Simulation summary

am-Ga2O3, O atom (bonded to 3 Ga at 1.86 to 2.05 Å), defect-free, quenched sample 3; DFT (r2SCAN) (remark: such values missed their lab check; a learned potential made the glass); quadrupole coupling C_Q of ¹⁷O 6.48 MHz; field-gradient asymmetry η 0.16
aminated monoclinic HfO2(001), with 3.8 bridging NH2 and 3.8 bridging OH per nm², aniline adsorbed, 1.06 nm² cell; transition-state theory on rev-vdW-DF2//r2SCAN+rVV10 (remark: not checked against measurements; the slab has a lower form); Arrhenius activation energy of molecular desorption (250 °C) 0.70 eV; log10 of the rate constant of molecular desorption in s⁻¹ (150 °C) 9.5; log10 of the rate constant of molecular desorption in s⁻¹ (250 °C) 11.1; log10 of the rate constant of molecular desorption in s⁻¹ (350 °C) 12.1; log10 of the rate constant of molecular desorption in s⁻¹ (450 °C) 12.9
hydroxylated monoclinic ZrO2(-111), with 4.5 bridging OH per nm², HfCl4 adsorbed on a full inhibitor layer of bis(dimethylamino)dimethylsilane (bound by SiMe2(NMe2)2 + H* → SiC4H12N* + C2H7N; 2.3 per nm²), 1.33 nm² cell; rev-vdW-DF2//r2SCAN+rVV10 (remark: not checked against measurements; the reference layer relaxed to a lower form); molecular adsorption energy (negative if bound) -0.31 eV
H2(a) → 2 H(a) over Mo(110) predosed with Br to 6.2 atoms/nm², 1.12 nm² cell; harmonic transition-state theory on RPBE//rev-vdW-DF2; log10 of the forward rate constant in s⁻¹ (200 °C) 12.7; log10 of the forward rate constant in s⁻¹ (300 °C) 12.7; log10 of the forward rate constant in s⁻¹ (400 °C) 12.7; log10 of the backward rate constant in s⁻¹ (300 °C, per site at unit coverages) 5.8; log10 of the reaction probability per collision from the gas (300 °C, if the layer doesn't block it) -1.5
Si–N bond rupture upon HCl attack on the silicon nitride model compound Si(OH)3-NH2 in aqueous media, 3 further explicit waters, etchant at 1 mol/L, its parts already together, associative path; ωB97M-V/SMD//B3LYP-D4 (remark: this method missed its lab check; ωB97M-V's Si-N barriers are far below those from measured etch rates); Gibbs energy barrier at 25 °C (largest rise from the reactants or any minimum reached first) 43.5 kJ/mol; log10 of the Eyring rate per bond in s⁻¹ (25 °C, 1 mol/L of preassociated etchant) 5.2
a-InGaZnO4 (low density, 5.53 g/cc), Ga atom (bonded to 4 O; 2.93 Å from the defect) at interstitial H (charge -1; as a hydroxyl; nearest metals Zn at 2.3 Å, In at 2.6 Å, Zn at 2.9 Å, In at 2.9 Å and Ga at 2.9 Å); HSE06 on r2SCAN geometries (remark: such values missed their lab check; a learned potential made the glass; metals trap two of the electrons, and in HSE06 such forms are almost never as stable as charge +1); quadrupole coupling C_Q of ⁷¹Ga -14.5 MHz
B substituting for Si at the coincidence interface of tetragonal WSi2(110) with Si-terminated 3C-SiC(111), substituting on the most open Si site, one solute atom per 0.71 nm², matched at 4:9 surface cells, rotated by 0.2°, SiC strained by -1.7% and -2.5%; DFT (r2SCAN) (remark: not checked against measurements; an idealized interface, with no sites tried inside the SiC); segregation energy from a substitutional site in bulk WSi2 (negative if bound) 0.02 eV
electron-impact fragmentation of NbF4Cl gas into the cation NbF4⁺ and the atomic anion Cl⁻; PBE0-D3(BJ)//ωB97X-D3(BJ) (remark: not checked against measurements); thermochemical threshold energy at 0 K 8.26 eV